Relaxed structures from a DFT study of interstitial H in amorphous In-Sc oxide (In:Sc = 5:1)

They can include metastable forms and reference structures, such as a clean host or a free molecule. Learned potentials proposed many of the starting structures, and made any amorphous part.

A periodic cell (HIn50O90Sc10, charge +1), relaxed in r2SCAN:
151
Lattice="12.5214 0 0 0 12.5214 0 0 0 12.5214" pbc="T T T"
O 3.385 8.264 0.059
O 0.366 3.543 0.158
In 8.791 9.557 0.159
O 3.572 10.914 0.184
O 7.9 5.089 0.45
In 2.405 3.469 0.699
O 8.395 1.091 0.757
O 2.146 5.652 0.834
O 5.537 6.41 0.859
In 11.593 1.98 0.973
O 6.322 3.1 1.027
O 8.272 7.705 1.046
In 9.674 6.014 1.131
In 12.313 8.519 1.113
Sc 5.377 11.624 1.135
O 4.767 1.026 1.273
O 10.047 3.377 1.317
O 5.753 9.486 1.333
O 11.024 12.352 1.442
O 11.938 6.426 1.644
O 1.404 0.137 1.792
In 3.49 9.485 1.841
Sc 6.264 4.927 1.99
O 8.886 10.371 2.053
O 1.529 8.682 2.268
In 9.061 12.423 2.396
In 2.488 6.615 2.637
O 6.794 12.165 2.621
In 6.474 1.706 2.653
O 2.564 2.823 2.677
In 6.654 8.115 2.669
In 3.144 0.655 2.812
O 4.094 11.217 2.924
O 4.176 5.145 2.976
O 11.783 1.879 3.086
O 9.6 5.602 3.117
O 4.004 7.928 3.174
In 12.364 12.335 3.189
O 11.449 8.569 3.265
In 9.985 3.3 3.43
O 6.785 6.191 3.427
H 4.611 5.778 3.585
O 6.387 3.494 3.746
O 8.648 1.534 3.752
In 11.518 6.323 3.76
In 9.688 9.614 3.806
O 4.718 1.284 4.131
In 0.833 2.778 4.179
In 4.146 3.373 4.185
O 8.297 8.14 4.22
O 10.397 11.719 4.248
O 11.791 4.272 4.28
O 1.112 6.696 4.283
In 0.799 8.899 4.304
In 5.773 11.249 4.277
O 1.697 0.775 4.434
O 5.938 9.152 4.646
O 0.487 10.943 4.607
Sc 8.355 6.091 4.735
O 9.034 4.09 5.135
O 2.318 3.84 5.231
Sc 4.237 8.278 5.243
O 7.692 11.16 5.172
O 2.52 9.289 5.391
O 3.918 6.303 5.47
In 8.752 0.358 5.697
Sc 7.28 3.215 5.731
O 10.511 6.387 5.671
O 4.478 11.543 5.941
In 2.201 11.906 5.917
In 1.935 5.798 6.042
O 9.823 9.418 5.987
O 5.11 3.174 6.112
In 7.629 9.242 6.107
In 11.415 10.769 6.064
O 12.517 2.512 6.208
O 6.986 5.258 6.202
In 4.902 1.052 6.353
O 6.992 1.286 6.426
In 10.952 4.308 6.35
O 12.42 8.882 6.506
O 9.723 2.117 6.745
In 4.931 5.109 6.806
O 2.878 1.229 7.142
O 0.296 12.034 7.142
In 1.74 3.044 7.249
O 0.371 4.968 7.241
In 10.558 7.818 7.197
O 10.07 11.973 7.221
In 11.483 1.113 7.279
O 4.457 8.588 7.321
O 8.317 7.466 7.36
In 1.839 9.017 7.401
O 3.106 4.554 7.763
O 2.191 7.071 7.785
O 2.599 10.914 7.78
In 4.818 10.579 8.031
O 6.926 9.921 8.055
O 9.802 4.695 8.159
In 7.669 5.44 8.214
O 7.375 3.293 8.288
O 5.15 0.147 8.501
O 5.473 5.698 8.708
In 9.36 2.607 8.879
In 0.882 6.044 9.036
O 11.469 7.064 9.022
Sc 6.524 1.659 9.07
O 11.389 1.964 9.137
In 4.21 7.424 9.074
O 9.875 9.274 9.114
In 0.857 11.371 9.061
In 7.93 8.467 9.223
In 9.609 11.385 9.205
In 3.309 1.054 9.255
O 8.371 0.587 9.422
O 1.903 2.754 9.406
O 0.982 9.272 9.454
O 4.739 2.477 9.802
In 3.676 4.261 9.765
O 3.999 9.487 9.95
O 8.243 6.425 10.032
O 11.557 11.238 9.995
In 10.275 5.407 10.104
O 2.808 6.151 10.27
O 2.214 12.225 10.281
O 12.449 4.816 10.412
In 11.594 8.725 10.382
In 0.176 2.662 10.598
O 9.525 3.492 10.792
O 5.317 7.289 10.909
O 6.818 1.956 11.123
O 7.415 8.899 11.213
In 2.159 9.313 11.273
In 7.796 0.13 11.519
O 9.347 11.287 11.455
In 5.308 9.421 11.645
O 0.562 7.722 11.722
O 12.332 0.941 11.819
O 6.176 11.435 11.832
O 4.085 4.21 11.948
O 10.702 6.29 11.901
In 7.123 6.756 11.897
O 2.923 1.792 12.05
Sc 5.003 2.324 12.114
Sc 11.441 11.527 12.053
Sc 3.915 6.343 12.191
O 0.74 10.596 12.229
Sc 0.16 5.726 12.36
O 10.885 9.36 12.353
In 2.007 12.416 12.357
In 8.318 3.083 12.475

A periodic cell (HIn50O90Sc10, charge +1), relaxed in HSE06:
151
Lattice="12.5214 0 0 0 12.5214 0 0 0 12.5214" pbc="T T T"
O 0.346 3.547 0.145
O 3.367 8.248 0.068
In 8.801 9.57 0.143
O 3.615 10.901 0.201
O 7.91 5.092 0.454
In 2.365 3.468 0.725
O 8.291 1.099 0.822
O 2.131 5.65 0.84
O 5.525 6.362 0.816
In 11.591 1.976 0.975
O 6.273 3.132 0.987
O 8.278 7.716 1.026
In 9.656 6.041 1.135
In 12.311 8.497 1.109
Sc 5.404 11.585 1.17
O 4.791 0.99 1.265
O 10.026 3.315 1.333
O 5.749 9.446 1.355
O 11.017 12.356 1.446
O 11.952 6.428 1.639
O 1.436 0.066 1.797
In 3.493 9.474 1.845
Sc 6.256 4.935 1.979
O 8.885 10.364 2.051
O 1.516 8.699 2.259
In 9.062 12.413 2.416
In 6.465 1.687 2.571
In 2.467 6.629 2.619
O 2.547 2.808 2.682
In 6.713 8.131 2.681
O 6.794 12.153 2.671
In 3.155 0.633 2.812
O 4.115 11.199 2.932
O 4.174 5.15 2.995
O 11.825 1.865 3.073
O 9.64 5.616 3.103
O 3.965 7.922 3.186
In 12.374 12.322 3.174
O 11.463 8.555 3.265
In 10.013 3.27 3.427
O 6.835 6.2 3.39
H 4.564 5.784 3.626
O 6.402 3.468 3.665
O 8.695 1.513 3.784
In 11.546 6.296 3.752
In 9.725 9.609 3.792
O 4.708 1.309 4.11
In 0.841 2.755 4.203
In 4.122 3.37 4.16
O 8.316 8.16 4.22
O 10.399 11.685 4.229
O 11.798 4.244 4.288
O 1.115 6.698 4.274
In 0.794 8.916 4.298
In 5.776 11.231 4.306
O 1.717 0.768 4.432
O 0.476 10.958 4.614
Sc 8.394 6.091 4.709
O 5.941 9.139 4.677
O 9.052 4.082 5.091
O 2.315 3.851 5.233
Sc 4.221 8.275 5.231
O 7.661 11.187 5.253
O 2.511 9.289 5.362
O 3.924 6.306 5.497
Sc 7.253 3.237 5.57
In 8.745 0.383 5.72
O 10.538 6.37 5.661
O 4.474 11.581 5.94
In 2.193 11.941 5.935
O 5.115 3.209 6.048
In 1.937 5.804 6.028
O 9.844 9.425 5.977
In 7.658 9.247 6.109
In 11.419 10.785 6.071
O 0.027 2.487 6.227
O 7.03 5.231 6.157
In 4.932 1.08 6.327
In 10.947 4.288 6.348
O 7.006 1.363 6.382
O 12.435 8.908 6.515
O 9.762 2.144 6.771
In 4.958 5.11 6.814
O 2.909 1.262 7.124
In 1.76 3.067 7.241
O 0.385 4.946 7.231
In 10.583 7.818 7.162
O 0.29 12.043 7.17
O 10.072 11.992 7.224
In 11.493 1.124 7.309
O 4.297 8.637 7.332
O 8.379 7.479 7.354
In 1.891 9.017 7.382
O 3.173 4.514 7.807
O 2.126 7.05 7.755
O 2.593 10.942 7.774
O 6.854 9.824 8.034
In 4.81 10.589 8.01
O 9.818 4.696 8.165
In 7.704 5.454 8.173
O 7.365 3.326 8.434
O 5.169 0.158 8.48
O 5.607 5.918 8.562
In 9.343 2.62 8.889
In 0.827 6.069 9.009
O 11.439 7.095 9.021
Sc 6.507 1.692 9.13
In 4.228 7.43 9.075
In 0.873 11.354 9.073
In 3.32 1.027 9.204
O 11.351 1.941 9.169
In 7.941 8.455 9.219
O 9.845 9.329 9.154
In 9.635 11.428 9.231
O 8.36 0.584 9.449
O 1.858 2.725 9.404
O 0.998 9.267 9.442
O 4.689 2.463 9.841
In 3.484 4.173 9.837
O 8.255 6.427 10.03
O 3.999 9.484 9.973
O 11.574 11.225 10.005
In 10.249 5.407 10.118
O 2.815 6.156 10.24
O 2.199 12.277 10.271
O 12.45 4.825 10.396
In 11.594 8.768 10.362
In 0.133 2.66 10.601
O 9.519 3.486 10.813
O 5.311 7.291 10.919
O 6.787 1.925 11.156
O 7.424 8.887 11.21
In 2.151 9.267 11.266
In 7.792 0.129 11.55
O 9.37 11.329 11.49
O 0.536 7.723 11.709
In 5.312 9.412 11.651
O 12.304 0.953 11.829
O 4.002 4.198 11.943
O 10.699 6.243 11.92
In 7.12 6.752 11.886
O 6.233 11.381 11.888
O 2.906 1.785 12.118
Sc 4.965 2.319 12.12
Sc 11.467 11.535 12.062
Sc 3.905 6.336 12.17
O 0.775 10.609 12.182
Sc 0.144 5.723 12.352
O 10.9 9.369 12.357
In 2.056 12.385 12.36
In 8.3 3.087 12.483

A periodic cell (HIn50O90Sc10, charge +1), relaxed in r2SCAN:
151
Lattice="12.5214 0 0 0 12.5214 0 0 0 12.5214" pbc="T T T"
O 0.43 3.599 0.24
In 8.81 9.546 0.169
O 3.552 10.979 0.177
O 7.922 5.107 0.438
O 5.418 6.153 0.653
O 8.29 1.098 0.833
In 2.479 3.556 0.89
O 2.175 5.718 0.866
In 11.644 2.014 1.013
O 6.287 3.12 0.982
O 8.231 7.71 1.048
In 9.666 6.055 1.102
Sc 5.378 11.589 1.146
In 12.328 8.503 1.153
O 4.775 0.996 1.284
O 10.048 3.35 1.321
O 5.744 9.464 1.296
O 11 12.37 1.403
O 11.868 6.407 1.614
O 1.412 0.011 1.82
In 3.438 9.505 1.82
Sc 6.156 4.904 2.095
O 8.864 10.328 2.084
O 1.481 8.907 2.257
In 9.073 12.393 2.417
In 6.507 1.69 2.598
O 4.121 4.723 2.608
O 6.798 12.139 2.634
O 2.42 2.653 2.74
In 6.703 8.204 2.713
In 2.836 6.343 2.845
In 3.123 0.579 2.857
O 4.113 11.187 2.937
O 11.753 1.82 3.117
O 9.603 5.592 3.096
O 4.036 7.966 3.13
In 12.353 12.27 3.179
O 11.461 8.498 3.293
In 9.966 3.28 3.431
O 6.782 6.245 3.384
O 6.468 3.457 3.731
O 8.666 1.496 3.797
In 11.541 6.277 3.751
In 9.732 9.576 3.819
O 4.733 1.263 4.126
In 4.101 3.336 4.148
In 0.792 2.707 4.223
O 1.166 6.662 4.207
O 10.414 11.652 4.206
O 11.772 4.232 4.291
O 8.313 8.144 4.255
In 0.848 8.87 4.273
In 5.78 11.275 4.296
O 1.684 0.711 4.476
O 5.96 9.179 4.633
O 0.483 10.899 4.639
Sc 8.363 6.084 4.685
O 9.027 4.077 5.138
O 2.281 3.851 5.201
Sc 4.255 8.289 5.227
O 7.669 11.199 5.24
O 3.843 6.295 5.326
O 2.52 9.231 5.456
In 8.74 0.39 5.745
Sc 7.259 3.224 5.696
O 10.51 6.357 5.66
In 1.903 5.814 6.037
O 9.816 9.417 6.022
O 4.468 11.535 5.956
In 2.184 11.875 5.957
O 5.092 3.199 6.059
In 7.634 9.263 6.139
In 11.412 10.761 6.069
O 12.505 2.483 6.245
O 6.982 5.277 6.178
In 4.899 1.06 6.335
In 10.925 4.269 6.361
O 6.982 1.325 6.499
O 12.386 8.832 6.483
In 4.923 5.165 6.683
O 9.748 2.128 6.795
O 2.882 1.242 7.12
In 1.737 3.057 7.233
O 0.368 4.975 7.235
In 10.558 7.782 7.188
O 0.289 12.014 7.17
O 10.063 11.977 7.207
O 4.654 8.543 7.268
In 11.491 1.099 7.382
O 8.319 7.476 7.386
In 1.717 9.031 7.441
O 3.104 4.599 7.67
O 2.228 7.111 7.82
O 2.585 10.882 7.813
In 4.835 10.572 8.007
O 6.998 9.979 8.108
O 9.789 4.714 8.166
In 7.665 5.443 8.2
O 7.377 3.316 8.333
O 5.154 0.143 8.481
O 5.425 5.662 8.654
In 9.372 2.63 8.914
Sc 6.556 1.639 9.033
In 0.907 5.991 9.033
O 11.492 7.008 8.993
In 4.221 7.45 9.016
O 11.456 2.146 9.138
In 0.814 11.413 9.127
In 3.326 1.069 9.206
In 7.963 8.468 9.249
O 9.932 9.26 9.199
In 9.567 11.358 9.187
O 8.391 0.597 9.425
O 1.965 2.816 9.386
O 0.859 9.315 9.482
In 3.814 4.291 9.624
O 4.757 2.467 9.8
O 3.983 9.52 9.892
O 11.484 11.616 9.947
O 8.21 6.413 10.032
In 10.269 5.393 10.118
O 2.815 6.069 10.25
O 2.228 12.299 10.284
O 12.458 4.837 10.465
In 11.56 8.515 10.494
In 0.277 2.706 10.642
O 9.516 3.508 10.826
O 5.288 7.336 10.854
O 6.83 1.931 11.111
O 7.416 8.894 11.226
In 2.153 9.451 11.232
In 7.805 0.132 11.54
O 9.323 11.27 11.471
In 5.318 9.459 11.594
O 10.705 6.451 11.83
O 0.643 7.726 11.773
O 6.151 11.463 11.816
O 12.415 1.011 11.869
O 4.252 4.222 11.908
In 7.077 6.742 11.891
Sc 11.43 11.582 12.001
O 2.92 1.933 12.127
Sc 5.024 2.21 12.122
Sc 3.732 6.5 12.108
O 0.732 10.72 12.082
H 4.977 4.73 12.374
Sc 0.193 5.727 12.403
O 10.925 9.39 12.381
In 1.996 12.515 12.366
In 8.3 3.096 12.499
O 3.396 8.382 12.505

A periodic cell (HIn50O90Sc10, charge +1), relaxed in HSE06:
151
Lattice="12.5214 0 0 0 12.5214 0 0 0 12.5214" pbc="T T T"
O 3.367 8.358 0.001
O 0.399 3.593 0.212
In 8.825 9.553 0.155
O 3.575 10.963 0.179
O 7.925 5.104 0.452
O 5.421 6.118 0.628
O 8.242 1.098 0.876
O 6.26 3.133 0.944
In 2.425 3.533 0.856
O 2.183 5.686 0.874
In 11.635 2 1.01
O 8.245 7.716 1.033
In 9.651 6.057 1.123
In 12.325 8.476 1.137
Sc 5.385 11.556 1.171
O 4.788 0.969 1.262
O 5.725 9.428 1.323
O 10.03 3.295 1.352
O 10.997 12.368 1.407
O 11.9 6.412 1.621
O 1.427 0.018 1.806
In 3.415 9.502 1.821
Sc 6.172 4.901 2.087
O 8.864 10.316 2.081
O 1.417 9.056 2.229
In 9.079 12.377 2.442
In 6.485 1.671 2.532
O 2.413 2.674 2.72
O 4.172 4.747 2.671
In 6.756 8.214 2.713
O 6.792 12.132 2.667
In 3.129 0.581 2.844
In 2.833 6.3 2.85
O 4.115 11.186 2.934
O 11.788 1.803 3.104
O 9.636 5.61 3.1
O 3.932 7.971 3.148
In 12.371 12.252 3.161
O 11.477 8.471 3.309
In 9.984 3.24 3.446
O 6.822 6.253 3.36
O 6.561 3.424 3.649
In 11.569 6.259 3.751
In 9.766 9.554 3.806
O 8.744 1.448 3.853
O 4.721 1.299 4.098
In 4.05 3.329 4.136
In 0.789 2.699 4.229
O 1.176 6.663 4.202
In 0.855 8.894 4.244
O 10.455 11.587 4.169
O 11.766 4.213 4.297
O 8.325 8.158 4.26
In 5.774 11.255 4.309
O 1.711 0.729 4.466
O 5.958 9.165 4.639
Sc 8.395 6.088 4.671
O 0.504 10.924 4.659
O 9.042 4.077 5.121
O 2.257 3.866 5.191
Sc 4.236 8.287 5.215
O 7.635 11.227 5.301
O 3.849 6.307 5.361
O 2.5 9.205 5.439
Sc 7.245 3.24 5.58
O 10.526 6.354 5.661
In 8.713 0.411 5.793
O 4.46 11.572 5.944
O 5.101 3.229 5.984
In 1.908 5.824 6.043
O 9.823 9.425 6.017
In 2.171 11.921 5.968
In 7.654 9.276 6.139
In 11.417 10.772 6.067
O 7.008 5.26 6.176
In 4.911 1.084 6.314
O 12.516 2.484 6.258
In 10.92 4.276 6.365
O 6.976 1.392 6.487
O 12.38 8.868 6.515
In 4.943 5.167 6.674
O 9.755 2.143 6.83
O 2.904 1.28 7.105
In 1.736 3.079 7.231
O 0.37 4.981 7.231
In 10.564 7.789 7.171
O 0.282 12.037 7.188
O 10.068 11.99 7.205
O 4.534 8.574 7.28
In 11.489 1.116 7.383
O 8.345 7.478 7.396
In 1.743 9.03 7.416
O 3.131 4.581 7.653
O 2.18 7.101 7.82
O 2.577 10.895 7.789
In 4.817 10.583 7.997
O 6.932 9.907 8.085
O 9.8 4.713 8.183
In 7.675 5.43 8.2
O 5.151 0.157 8.469
O 7.38 3.33 8.464
O 5.424 5.692 8.63
In 9.368 2.635 8.936
In 0.866 6.012 9.028
O 11.464 7.046 9.012
In 4.217 7.462 9.025
Sc 6.551 1.646 9.071
In 0.842 11.413 9.123
In 3.329 1.096 9.18
O 11.428 2.089 9.172
In 7.966 8.468 9.246
O 9.901 9.307 9.22
In 9.603 11.397 9.209
O 8.387 0.583 9.445
O 1.948 2.823 9.375
O 0.9 9.323 9.471
In 3.81 4.31 9.607
O 4.743 2.486 9.803
O 3.984 9.523 9.918
O 8.201 6.412 10.031
O 11.517 11.529 9.965
In 10.248 5.397 10.135
O 2.828 6.082 10.234
O 2.222 12.352 10.261
O 12.452 4.836 10.443
In 11.589 8.611 10.444
In 0.262 2.699 10.627
O 9.502 3.503 10.848
O 5.285 7.346 10.865
O 6.797 1.876 11.132
O 7.429 8.88 11.226
In 2.161 9.424 11.235
O 9.346 11.301 11.502
In 7.802 0.119 11.572
In 5.324 9.444 11.606
O 0.607 7.721 11.749
O 12.4 1.014 11.868
O 4.22 4.219 11.898
O 10.699 6.353 11.881
In 7.078 6.735 11.891
O 6.202 11.402 11.87
O 0.762 10.73 12.042
Sc 11.454 11.585 12.013
O 2.916 1.916 12.144
Sc 5.004 2.215 12.115
Sc 3.737 6.487 12.105
H 4.949 4.707 12.371
Sc 0.161 5.721 12.388
O 10.937 9.383 12.367
In 2.022 12.493 12.354
In 8.292 3.095 12.515

A periodic cell (HIn50O90Sc10, charge -1), relaxed in r2SCAN:
151
Lattice="12.5214 0 0 0 12.5214 0 0 0 12.5214" pbc="T T T"
O 3.402 8.31 0.07
In 8.809 9.542 0.141
O 0.366 3.557 0.189
O 3.607 10.959 0.193
O 7.853 5.102 0.462
O 8.727 1.127 0.618
In 2.424 3.558 0.821
In 11.501 2.002 0.945
O 2.103 5.726 0.883
O 5.556 6.526 0.995
O 6.378 3.063 1.101
O 8.301 7.704 1.054
In 12.314 8.488 1.14
Sc 5.385 11.648 1.143
In 9.658 5.971 1.156
O 4.75 1.042 1.309
O 10.049 3.497 1.329
O 5.764 9.524 1.358
O 11.079 12.296 1.422
O 11.884 6.417 1.649
In 3.438 9.528 1.848
O 1.463 12.444 1.82
O 8.913 10.411 2.008
Sc 6.13 4.914 2.103
O 1.499 8.807 2.266
In 9.103 12.455 2.351
O 4.099 4.815 2.635
In 6.581 8.027 2.615
O 6.835 12.226 2.589
O 2.39 2.713 2.713
In 3.123 0.64 2.828
In 6.434 1.732 2.767
In 2.745 6.417 2.793
O 4.144 11.225 2.948
O 11.743 1.857 3.047
O 9.59 5.625 3.167
O 4.032 7.974 3.163
In 12.373 12.315 3.169
O 11.439 8.563 3.276
In 9.951 3.354 3.444
O 6.806 6.166 3.487
O 8.681 1.573 3.677
O 6.399 3.519 3.829
In 11.531 6.322 3.761
In 9.674 9.645 3.773
O 4.662 1.347 4.128
In 0.78 2.734 4.187
In 4.09 3.436 4.184
O 1.149 6.688 4.239
O 8.286 8.164 4.177
O 10.4 11.763 4.236
O 11.77 4.252 4.293
In 0.818 8.894 4.285
In 5.824 11.215 4.265
O 1.667 0.729 4.451
O 0.459 10.927 4.609
O 5.932 9.138 4.722
Sc 8.348 6.145 4.797
O 7.778 11.133 5.045
O 2.26 3.85 5.226
O 9.005 4.12 5.189
Sc 4.224 8.266 5.234
O 3.839 6.275 5.417
O 2.541 9.36 5.354
In 8.799 0.363 5.619
O 10.587 6.38 5.679
Sc 7.244 3.256 5.768
O 9.873 9.415 5.944
O 4.522 11.563 5.927
In 2.206 11.874 5.917
In 1.847 5.787 6.047
O 5.062 3.194 6.13
In 7.686 9.251 6.075
In 11.443 10.758 6.069
O 6.995 1.274 6.188
O 12.504 2.467 6.21
In 4.908 1.076 6.327
O 6.917 5.303 6.271
In 10.928 4.294 6.37
O 12.471 8.886 6.526
O 9.738 2.102 6.75
In 4.852 5.128 6.816
O 2.876 1.242 7.114
O 8.406 7.447 7.243
In 10.587 7.819 7.196
O 0.309 12.02 7.168
O 10.062 11.96 7.203
In 11.483 1.086 7.321
In 1.706 3.042 7.259
O 0.323 4.918 7.278
O 4.303 8.629 7.323
In 1.939 9.015 7.402
O 2.117 7.042 7.728
O 3.043 4.557 7.78
O 2.639 10.949 7.801
O 7.033 10.13 7.946
In 4.884 10.601 7.987
O 9.77 4.678 8.169
O 7.355 3.236 8.265
In 7.625 5.433 8.256
O 5.18 0.202 8.467
H 6.236 7.768 8.696
O 5.389 5.482 8.799
In 9.36 2.597 8.883
O 11.483 7.062 9.034
In 0.908 6.043 9.058
In 4.386 7.439 9.134
O 9.811 9.221 9.113
In 0.876 11.348 9.089
In 3.313 1.075 9.206
Sc 6.499 1.679 9.176
O 11.407 1.996 9.152
In 7.827 8.457 9.152
In 9.537 11.325 9.157
O 8.363 0.592 9.427
O 1.912 2.756 9.41
O 1.016 9.251 9.437
In 3.716 4.305 9.785
O 4.712 2.464 9.892
O 11.527 11.19 9.933
O 8.263 6.378 10.038
O 4.068 9.502 9.976
In 10.271 5.407 10.108
O 2.839 6.211 10.272
O 2.196 12.313 10.273
O 12.462 4.82 10.428
In 11.59 8.735 10.371
In 0.218 2.674 10.63
O 9.503 3.49 10.794
O 5.304 7.223 11.042
O 6.808 1.951 11.197
O 7.411 8.895 11.22
In 2.167 9.266 11.251
O 9.36 11.246 11.404
In 7.86 0.141 11.529
O 0.554 7.725 11.727
In 5.329 9.428 11.694
O 12.313 0.96 11.827
O 10.691 6.27 11.915
In 7.147 6.762 11.917
O 6.225 11.471 11.858
O 4.114 4.25 11.996
Sc 11.454 11.523 12.016
O 2.888 1.859 12.149
O 0.772 10.645 12.082
Sc 4.976 2.346 12.182
Sc 3.927 6.359 12.29
Sc 0.15 5.719 12.389
O 10.917 9.368 12.359
In 2.025 12.442 12.36
In 8.304 3.118 12.498

A periodic cell (HIn50O90Sc10, charge -1), relaxed in HSE06:
151
Lattice="12.5214 0 0 0 12.5214 0 0 0 12.5214" pbc="T T T"
O 3.379 8.294 0.084
In 8.83 9.558 0.125
O 0.385 3.564 0.171
O 3.646 10.948 0.211
O 7.88 5.095 0.461
O 8.568 1.107 0.687
In 2.421 3.538 0.805
O 2.124 5.706 0.917
In 11.568 2.008 0.965
O 5.56 6.492 0.991
O 8.324 7.707 1.036
O 6.357 3.084 1.074
In 12.296 8.474 1.145
In 9.659 5.973 1.159
Sc 5.41 11.615 1.179
O 4.786 1.017 1.302
O 10.055 3.425 1.342
O 5.754 9.48 1.387
O 11.077 12.317 1.413
O 11.898 6.418 1.648
In 3.415 9.517 1.849
O 1.465 12.502 1.782
O 8.928 10.393 2.006
Sc 6.149 4.905 2.106
O 1.407 9.04 2.239
In 9.111 12.437 2.36
In 6.662 8.03 2.604
O 6.831 12.204 2.639
In 6.438 1.711 2.71
O 2.404 2.713 2.704
O 4.147 4.793 2.679
In 3.137 0.628 2.814
In 2.777 6.331 2.839
O 4.145 11.213 2.946
O 11.789 1.836 3.053
In 12.391 12.293 3.142
O 9.617 5.617 3.154
O 3.905 7.979 3.191
O 11.436 8.525 3.3
In 9.966 3.323 3.448
O 6.842 6.171 3.466
O 8.725 1.543 3.702
O 6.434 3.48 3.789
In 11.546 6.298 3.763
In 9.697 9.632 3.776
O 4.673 1.34 4.117
In 0.799 2.706 4.199
In 4.086 3.393 4.177
O 1.15 6.694 4.217
O 8.287 8.178 4.175
O 10.383 11.725 4.214
O 11.765 4.225 4.307
In 0.819 8.921 4.261
In 5.808 11.196 4.284
O 1.707 0.708 4.437
O 0.431 10.947 4.619
O 5.912 9.123 4.739
Sc 8.374 6.138 4.778
O 7.733 11.153 5.107
O 2.262 3.86 5.203
O 9 4.117 5.162
Sc 4.19 8.275 5.237
O 3.825 6.289 5.43
O 2.509 9.365 5.369
In 8.788 0.37 5.621
Sc 7.226 3.273 5.716
O 10.577 6.37 5.673
O 9.859 9.427 5.948
O 4.511 11.576 5.932
In 2.193 11.898 5.942
In 1.83 5.78 6.032
O 5.066 3.209 6.098
In 7.677 9.259 6.081
In 11.43 10.769 6.076
O 7.011 1.313 6.208
O 0.037 2.418 6.207
In 4.931 1.078 6.318
O 6.93 5.305 6.269
In 10.904 4.282 6.37
O 12.438 8.911 6.537
O 9.783 2.137 6.757
In 4.853 5.136 6.797
O 2.901 1.263 7.104
In 10.58 7.822 7.175
O 0.303 12.014 7.198
O 10.062 11.988 7.198
In 11.499 1.095 7.33
In 1.718 3.052 7.252
O 0.305 4.887 7.258
O 8.413 7.473 7.263
O 4.246 8.617 7.347
In 1.909 9.015 7.399
O 2.004 7.039 7.681
O 3.046 4.564 7.759
O 2.631 10.943 7.801
O 6.966 10.091 7.937
In 4.86 10.601 7.971
O 9.766 4.691 8.179
O 7.364 3.247 8.308
In 7.62 5.434 8.258
O 5.18 0.216 8.459
H 6.248 7.751 8.701
O 5.381 5.497 8.772
In 9.358 2.611 8.881
In 0.864 6.033 9.029
O 11.451 7.082 9.036
O 9.788 9.271 9.145
In 0.9 11.349 9.114
In 3.327 1.11 9.184
Sc 6.5 1.687 9.181
O 11.395 2.003 9.151
In 4.413 7.455 9.157
In 7.827 8.474 9.159
In 9.573 11.367 9.176
O 8.367 0.592 9.44
O 1.907 2.777 9.4
O 1.011 9.254 9.438
In 3.713 4.33 9.763
O 4.712 2.494 9.876
O 11.542 11.203 9.933
O 8.253 6.375 10.04
O 4.061 9.49 10.01
In 10.247 5.407 10.118
O 2.846 6.234 10.238
O 2.196 12.381 10.25
O 12.459 4.829 10.421
In 11.588 8.761 10.353
In 0.212 2.68 10.609
O 9.475 3.489 10.795
O 5.312 7.226 11.066
O 6.784 1.921 11.193
O 7.423 8.885 11.232
In 2.153 9.218 11.249
O 9.384 11.286 11.427
In 7.843 0.129 11.538
O 0.536 7.726 11.735
In 5.331 9.419 11.713
O 12.275 0.994 11.811
O 10.698 6.221 11.931
In 7.154 6.755 11.921
O 6.266 11.412 11.91
O 4.081 4.253 11.975
O 0.814 10.686 12.004
Sc 11.485 11.55 12.006
O 2.921 1.842 12.168
Sc 4.976 2.353 12.174
Sc 3.93 6.354 12.296
O 10.938 9.381 12.348
In 2.097 12.413 12.344
Sc 0.154 5.719 12.386
In 8.308 3.101 12.506
